Computed values

| Formula | Symmetry | System | Functional | Remark | Result |
|---|---|---|---|---|---|
| wurtzite aluminium nitride | - | (Sc_Al–V_Al) defect complex, charge -2, spin 1/2, about C1 symmetry, nucleus: Al with 4 N at 1.88 to 1.90 Å, 4.6 Å from the atom with the most spin | HSE06 hybrid DFT | - | aluminum-27 nuclear quadrupole coupling eQV_zz/h 2.16 MHz; quadrupolar asymmetry parameter ηQ 0.20; spin-up minus spin-down electron count in the atom's Voronoi cell 0.004 electrons; integrated s spin density inside the atomic PAW sphere 0.001 electrons; site-projected net spin of p character (PAW sphere) 0.002 electrons; integrated d spin density inside the atomic PAW sphere 0.001 electrons |
| Re_W in a-WSi2 | - | site average | PBEsol on r2SCAN geometries | not checked against measurements; a learned potential made the glass | substitution energy relative to bulk Re and bulk W -0.21 eV |
| α-quartz SiO2 | P3221 | Ga on Si's site next to S on O's site, charge +2, spin 1/2, about C1 symmetry, nucleus: O with 2 Si at 1.60 to 1.64 Å, 2.99 Å from the atom with the most spin | HSE06 hybrid DFT | - | oxygen-17 hyperfine interaction tensor eigenvalue closest to zero -8.13 MHz; ¹⁷O A-tensor eigenvalue of intermediate magnitude -8.25 MHz; largest-magnitude principal value of the ¹⁷O hyperfine tensor -14.3 MHz; core correction A1c to the ¹⁷O Fermi-contact hyperfine coupling 1.19 MHz |
| elemental silicon-I | - | (Bi_Si–Pt_Si) defect complex, charge 0, spin 1/2, about Cs symmetry, nucleus: Si with 3 Si at 2.32 to 2.35 Å and 1 Pt at 2.33 Å, 2.33 Å from the atom with the most spin | HSE06 hybrid DFT | the ground state is unsure; rough, as it's sensitive to the k-mesh; the isotropic part lacks core polarization | smallest-magnitude principal value of the ²⁹Si hyperfine tensor 3.76 MHz; intermediate-magnitude principal value of the ²⁹Si hyperfine tensor 3.79 MHz; largest-magnitude principal value of the ²⁹Si hyperfine tensor -19.7 MHz |
| bare Mo(110) | - | band of the bend of CH bonded to two C and two Mo (mixed with the bend of CH bonded to two C and Mo; C-C stretch of CH bonded to two C and Mo; the 4th highest in wavenumber of 7 such; 2 modes per cell) at the reacting site before the step C5H5* → C5H4* + H* (earlier: Cp is adsorbed alone), 1.1 nm² cell | r2SCAN+rVV10 | such values missed their lab check in r2SCAN+rVV10 | lowest harmonic normal-mode frequency within the band 1029 cm^-1; harmonic wavenumber of the highest mode in the band 1052 cm^-1 |
| clean monoclinic HfO2(001) surface | - | F atom (bonded to Mo, and to 2 Hf of the surface) of intact adsorbed MoF6, areal coverage of 0.95 per square nanometer | PBEsol ΔSCF on r2SCAN+rVV10 geometries | its lab check passed, but had no case like this; the surface is metastable, as it has a lower form; partly dissociated, with a bond stretched by over 18%; at best metastable, as a reacted form is lower; a bond of the surface opens | binding energy Eb of the fluorine 1s level with respect to the vacuum level of the surface without adsorbates (calibrated to one measured line) 690.97 eV |
| polar o-HfO2 co-doped with cation-site Sc (6.25%) and anion-site H (3.12%) | - | σ = 0, single SQS configuration, Hf30Sc2O62H2 | r2SCAN meta-GGA | - | εr^S (static, mean) 21.2; κ along the long axis a (static, fixed strain) 18.9; low-frequency dielectric constant along [010], clamped cell 22.6; static k value along the polar c axis at fixed strain 22.2 |
| amorphous In2O3 | - | In atom (bonded to 5 O; 2.22 Å from the defect) at an O vacancy (charge +2; the missing O was bonded to 3 In; nearest metals In at 2.2 Å, In at 2.3 Å, In at 2.4 Å, In at 3.1 Å and In at 3.2 Å) | r2SCAN meta-GGA | such values missed their lab check, which had only other elements; a learned potential made the glass | C_Q (e²qQ/h) of ¹¹⁵In -182 MHz; ηQ 0.74 |
| amorphous GaZnO_x (Ga/Zn = 2/1) | - | O atom (bonded to 3 Ga and 1 Zn at 1.88 to 2.18 Å), defect-free, melt-quenched sample 5 | r2SCAN with semicore states | such values missed their lab check; a learned potential made the glass | ¹⁷O quadrupolar coupling constant C_Q -2.70 MHz |
| Ge vacancy near the SiO2/Si0.75Ge0.25(001) interface (Si0.75Ge0.25 strained to Si) | - | at a depth of 6.1 Å in the Si0.75Ge0.25 from interface 2, with 1 Ge + 3 Si as nearest neighbors | r2SCAN meta-GGA | one site in one model; one charge is only metastable; a nearby site is lower; a lower state of another sort isn't counted; the same calculation in HSE06 missed its lab check | defect transition level (+1/0) above EV of Si0.75Ge0.25 -0.16 eV |
| underdense amorphous InGaZnO4 of density 4.75 g/cm³ | - | O atom (bonded to 2 In and 1 Zn; 2.22 Å from the defect) at interstitial H (charge -1; as a hydroxyl; nearest metals In at 2.5 Å, Zn at 2.7 Å, Zn at 2.7 Å, In at 3.6 Å and Ga at 3.6 Å) | LAK on r2SCAN geometries | such values missed their lab check; a learned potential made the glass; metals trap two of the electrons, and in HSE06 such forms are almost never as stable as charge +1 | ¹⁷O quadrupolar coupling constant C_Q 4.94 MHz |
| reaction IrO(MeCp)* → IrO* + (MeCp)* on Ir(211) | - | - | harmonic transition-state theory on RPBE//rev-vdW-DF2 | an adsorbate's ring lies on the surface, and has nearly left its metal | log₁₀ of the forward rate constant kf (s⁻¹) at 200 °C 8.3; log₁₀ of the forward rate constant kf (s⁻¹) at 300 °C 9.1; log₁₀ of the forward rate constant kf (s⁻¹) at 400 °C 9.7 |
| the gas-phase oxidative addition IrCp + CH4 → IrH(CH3)Cp | - | - | CCSD(T)//ωB97X-D3(BJ) | the same calculation in ωB97M-V missed its lab check on activation energies; DFT didn't confirm the whole path; strong spin-orbit coupling is left out; its basis overbinds saddles with such heavy atoms, so the barrier is probably too low | H(TS) − H(separated reactants) at 298 K for triplet step 2 of 2 -75.8 kJ/mol |
| hydroxylated β-Ga2O3(010), with 5.8 terminal OH and 5.8 bridging OH per nm² | - | reaction O-GaMe2* + H2O2 → O-GaMe(OMe)* + H2O (oxidant's insertion; following O-H* + GaMe3 → O-GaMe2* + CH4; the grafted Ga is bonded to one O and one OH of the surface), 1.37 nm² cell | r2SCAN+rVV10 | not checked against measurements | energy barrier measured from the adsorbed state 0.92 eV; relative energy of the transition state (zero = separated reactants) -0.15 eV; Ea,rev (from adsorbed products) 4.82 eV |
| fourth transition state in the aqueous cleavage of the Si-O bond of SiF3-OAl(OH)2(H2O) (a cluster model of a silicate of Al) by H3PO4 | - | 3 further explicit waters, etchant at 1 mol/L, associative path; at this point: H transfer | B3LYP-D4/C-PCM | - | r(Si–O_leaving) 1.894 angstrom; imag. freq. (abs. value) 633 cm^-1 |
| Rh_3 supported on adsorbate-free hexagonal-phase La2O3(0001) | - | energetically best mounded or standing shape | r2SCAN+rVV10 | - | minimum Rh–Rh distance within the cluster 2.31 angstrom; shortest bond length to surface O 2.02 angstrom; qB(cluster) -0.07 e; cluster-projected net spin moment, Hirshfeld scheme 4.7 Bohr magnetons; adhesion energy from a single-point free-cluster reference at the supported geometry (positive if bound) 3.23 eV |
| hydroxylated rutile SnO2(110) with 4.7 terminal OH and 4.7 bridging OH per nm² | - | reaction O-H* + O-SnCl3* → (O)2SnCl2* + HCl (later ligand exchange; following O-H* + SnCl4 → O-SnCl3* + HCl; the grafted Sn is bonded to one O and one OH of the surface), in-plane supercell area 1.29 nm² | ωB97M-V//r2SCAN+rVV10 | r2SCAN+rVV10 missed its lab check on barriers; sensitive to the slab's thickness | barrier height 1.14 eV; Ea,rev (from adsorbed products) 0.31 eV; energetic span of the reaction path, desorption included (largest rise from any state to a later one) 1.31 eV |
| zinc-blende gallium monophosphide | F-43m, No. 216 | (V_Ga–H_i) defect complex, charge -2, atom: P with 3 Ga at 2.31 to 2.32 Å, 2.2 Å from the defect | PBEsol ΔSCF on r2SCAN geometries | such values missed their lab check, which had only other elements; one k-point can split like atoms by about 0.3 eV | change in phosphorus 2p binding energy from its perfect-crystal value -1.27 eV |
| W | Pm-3n | Li migration by the vacancy mechanism, on W's site, paired with a vacancy of W | r2SCAN meta-GGA | - | Bader atomic charge of lithium in the transition-state configuration 0.82 e; magnetic moment of Li at the transition state 0 Bohr magnetons; relaxation volume ΔV_rel at the transition state -9.7 Å3; nearest lithium-tungsten distance at the transition state 2.49 angstrom |
| bare anatase TiO2(101) surface | - | band of the symmetric Mo-O stretch of O bonded to Mo and Ti (one mode per cell) at the reacting site after the step MoO2Cl* → MoO2* + Cl* (earlier: MoO2Cl2 dissociates at its bond to Cl), 1.2 nm² per periodic cell | GGA-PBEsol | the product may have lower forms | mean bond distance of the stretching bonds 1.801 angstrom |
| one O atom on free-standing graphene with a single C vacancy whose 3 rim atoms are replaced by N | - | - | rev-vdW-DF2 on r2SCAN+rVV10 geometries | barely checked against measurements | energy released on binding the free atom at its most stable site 3.30 eV; ΔE relative to ½ O2, deepest site -0.23 eV; ΔE vs a pristine-sheet adatom (deepest site) -1.12 eV |
| hydroxylated alpha-phase Al2O3 (0001) with 15.3 × 10¹⁴ bridging OH groups per cm² | - | O atom (in C5CrO5; bonded to C; 2.7 Å above the adsorbate-free surface's top heavy atom; one of 4 alike) of the adsorbed product of the step Cr(CO)6 → Cr(CO)5* + CO, areal coverage of 0.73 per square nanometer | r2SCAN on r2SCAN+rVV10 geometries | the product may have lower forms | Bader effective charge of oxygen in the ground state -1.15 e; Bader charge on core-ionised O, counting the hole's positive charge -0.69 e; screening electrons gained by the adsorbate with the core hole (Bader count, which overstates charge transfer) 0.14; initial-state O 1s CLS range over like atoms (max − min) 0.16 eV |
| GaEt3 adsorbed on 4H-SiC(0001), with one H on each top Si atom | - | adsorbed without dissociation, 1.02/nm² | ωB97M-V//r2SCAN+rVV10 | not checked against measurements | adsorption energy E_ads (negative = exothermic) -0.71 eV |
| loss of one H atom from adsorbed RhH(PF3)4 to the Rh(111) surface, leaving Rh(PF3)4* and H*, at a CO precoverage of 5.7 per nm² | - | slab cell with a surface area of 1.57 nm² | harmonic transition-state theory on rev-vdW-DF2 | this method missed its lab check on clean surfaces' barriers; any barrier to entering the layer is left out; may be too fast, as any rise to the separated fragments isn't counted | log10(sr) at 300 °C, with sr the reactive sticking coefficient without blocking by the layer -0.3 |
| a free-standing (001) film of 6 cation layers cut from polar orthorhombic (Pca21) Hf0.5Zr0.5O2 | - | polar axis c, Hf and Zr in alternate planes, 1×2 cell, with 2 × (OH⁻ added on the positive face and H⁺ added on the negative face), doped with 1 Be for Hf and 1 O vacancy per 53 Å² cell, dopants in the outermost cation layer at the polarization's negative face | r2SCAN on r2SCAN+rVV10 geometries | not checked against measurements; includes a lasting rearrangement of the host | solution energy per beryllium atom from wurtzite BeO, releasing monoclinic HfO2 0.040 eV per Be |
| formation of RuHF(CO)3 from Ru(CO)3 and HF by gas-phase oxidative addition | - | - | CCSD(T)//ωB97X-D3(BJ) | the same calculation in ωB97M-V missed its lab check on activation energies; its basis overbinds saddles with such heavy atoms, so the barrier is probably too low | singlet TS enthalpy relative to isolated reactants (T = 298 K) -9.5 kJ/mol |
| amorphous In-Ga-Zn-O (In:Ga:Zn = 5:1:6) | - | O atom (bonded to 4 In; 2.89 Å from the defect) at interstitial H (charge -1; as a hydroxyl; nearest metals Zn at 2.4 Å, Zn at 2.4 Å, In at 2.6 Å, In at 2.7 Å and Ga at 3.1 Å) | LAK on r2SCAN geometries | such values missed their lab check; a learned potential made the glass; it may ionize in a larger cell; metals trap two of the electrons, and in HSE06 such forms are almost never as stable as charge +1 | ¹⁷O quadrupolar coupling constant C_Q 2.53 MHz |
| reaction of HF with SiF3–N(CH3)SiH3 (model compound for SiCN) that cleaves the Si–N linkage in aqueous solution | - | 3 extra explicit H2O, [etchant] = 1 M, associative pathway | ωB97M-V/C-PCM//B3LYP-D4 | this method missed its lab check; in ωB97M-V/SMD it lies below a neighboring minimum, so is no barrier from that side | G_rel of the 2nd TS (H transfer, 25 °C, reference: reactants at infinite separation) 20.1 kJ/mol |
| aqueous Ge–Si cleavage intermediate of Ge(SiH3)3-SiH3 (cluster model for SiGe) with NH2O⁻ as the attacking species | - | 3 further explicit waters, etchant at 1 mol/L, direct path with no adduct; at this point: with the bond broken and a new group on the center | ωB97M-V/SMD//B3LYP-D4 | - | Wiberg bond index of the Ge–Si bond to the leaving group 0.03; IAO partial charge of the central Ge 0.28 e; IAO charge q(Si) of the leaving atom -0.26 e; WBI of the newly formed Ge–O bond 0.65 |
| thermal ALD of IrSi on Si-terminated IrSi(011) (b < a < c setting) using Ir(acac)3 followed by SiH3Cl | - | doses: 10 Pa for 2 s then 100 Pa for 10 s, with 5 s purges, acac: acetylacetonate | a mean-field microkinetic model on r2SCAN+rVV10//rev-vdW-DF2 (worse than guessing on published processes) | this model missed its lab check; growth from the precursor alone may be false; the model has no sink for the precursor's carbon, so any that stays limits growth; some by-products' volatility is assumed; no growth of IrSi, with solid SiO2 favoured; that may be false, as this functional puts deposition too far uphill | net Ir deposition per ALD cycle at 200 °C 0.00 atoms/nm²; net Si deposition per ALD cycle at 200 °C 0.0083 atoms/nm² |
| In diffusion along the Σ3 (111)[1-10] symmetric tilt grain boundary in fcc Cu | - | - | RPBE | the same calculation in r2SCAN missed its lab check | Q = E_f + Em along [1-10] (E_f = 0 if no defect must form) 1.43 eV; Q = E_f + Em along [11-2] (E_f = 0 if no defect must form) 1.43 eV; activation energy in the easiest direction minus the bulk value -0.03 eV; Qgb,min − Q_bulk + E_seg -0.02 eV |
| an intermediate of the gas-phase protolysis SiBr(NH2)3 + NH3 → Si(NH2)4 + HBr | - | singlet, whose only reacting bonds are the old H-N and the new Si-N | ωB97X-D3(BJ) | - | entropy relative to the separated reactants at 298 K and 1 bar -157.1 J/(mol K); Hirshfeld charge of the first reactant fragment -0.30 e |